rhombohedral RbTl2VCl6 in R-3, rhombohedral | r²SCAN+U+rVV10 | heat of formation -1.52 eV atom⁻¹